{"compound": "loss of one H atom from adsorbed CH₂C(C)CH to the Ru(0001) surface, leaving CH₂C(C)C* and H*", "method": "optB88-vdW//rev-vdW-DF2", "remark": "the same calculation in rev-vdW-DF2 missed its lab check", "energy barrier for the surface reaction from the adsorbed initial state [eV]": 0.85}